Ti4NiBi2(100) slab (I4/mcm, tetragonal), 10.5 Å film by DFT (r2SCAN) → surface formation energy 1.34 J m⁻²
FeCo2B(010) slab (Pnma, orthorhombic), 6.5 Å film by MACE-MPA-0 (machine-learned potential) → surface formation energy 2.83 J m⁻²
V2Mo5(001) slab (C2/m, monoclinic), 20.4 Å film by r²SCAN+rVV10+SOC (remark: doubtful: it includes the strain energy of another functional's geometry) → surface formation energy 3.80 J m⁻²
Ta4Ir(100) slab (I4/m, tetragonal), 10.7 Å film by PET-MAD-S 1.6 (machine-learned potential) → surface formation energy 2.64 J m⁻²
Zr2NiSi2(010) slab (C2/m, monoclinic), 5.8 Å film by DFT (LDA) (remark: doubtful: it includes the strain energy of another functional's geometry) → surface formation energy 2.66 J m⁻²
PdAuIn2(110) slab (Fm-3m, cubic), 11.7 Å film by DFT-PBEsol → surface formation energy 0.65 J m⁻²
Cs2TaI6(111) slab (Fm-3m, cubic), 13.1 Å film by DFT (LDA) (remark: doubtful: it includes the strain energy of another functional's geometry) → surface formation energy 0.11 J m⁻²
MnBSi(010) slab (P21/m, monoclinic), 5.7 Å film by DFT (r2SCAN) (remark: doubtful) → surface formation energy 2.17 J m⁻²
ordered Cd0.5Zn0.5O(010) slab (Cmc21, orthorhombic), 19.0 Å film by BEEF-vdW (remark: doubtful: it includes the strain energy of another functional's geometry) → surface formation energy 1.06 J m⁻²
Nb3As2P(010) slab (Imm2, orthorhombic), 15.2 Å film by MACE-MPA-0 (machine-learned potential) → surface formation energy 2.26 J m⁻²
PtAu(10-10) slab (P63/mmc, hexagonal), 9.7 Å film by hybrid DFT (HSE06) (remark: doubtful: it includes the strain energy of another functional's geometry) → surface formation energy 1.11 J m⁻²
Ru2CoAl2(001) slab (I4/mmm, tetragonal), 7.0 Å film by DFT (LDA) → surface formation energy 1.47 J m⁻²
NbNiSi(001) slab (Pnma, orthorhombic), 10.5 Å film by SG4 (remark: doubtful: it includes the strain energy of another functional's geometry) → surface formation energy 3.12 J m⁻²
K2PuCl6(110) slab (C2/m, monoclinic), 11.7 Å film by PET-OMat-S (machine-learned potential) (remark: doubtful: the cells may differ in a second way, such as a distortion that only some of them made, so their differences needn't come from the stated change) → surface formation energy 0.02 J m⁻²
TiNbPdZn(110) slab (P4mm, tetragonal), 4.0 Å film by HISS+SOC (remark: doubtful: it includes the strain energy of another functional's geometry) → surface formation energy 1.87 J m⁻²
RhPt2Zn(100) slab (I4/mmm, tetragonal), 7.7 Å film by DFT (r2SCAN) → surface formation energy 2.00 J m⁻²